We ran r2SCAN on chalcopyrite MgSiN2 (I-42d) (at 10 GPa) and found that its average volume per atom is 10 Å³ per atom.
When FeCo2AlC (P4/mmm) (biaxial ε∥ = -1%, (100) plane) is calculated with MACE-MPA-0 (machine-learned potential), the average volume per atom is 10 Å³ per atom.
We ran HSE06 on ZrTi2CuCd2 (I4/mmm) and found that its average volume per atom is 19 Å³ per atom.
When TiMoRu3Co3 (P-4m2) is calculated with r2SCAN+rVV10, the average volume per atom is 13 Å³ per atom.
We ran mBEEF on ordered In0.75Al0.25As0.5Sb0.5 (Cmm2) and found that its average volume per atom is 30 Å³ per atom.
We ran PBEsol on MgCd2Zn3Se6 (P3m1) and found that its average volume per atom is 25 Å³ per atom.
When IrPt7 (Fm-3m) is calculated with PBEsol, the average volume per atom is 15 Å³ per atom.
When K2PI5 (I4mm) is calculated with mBEEF, the average volume per atom is 44 Å³ per atom.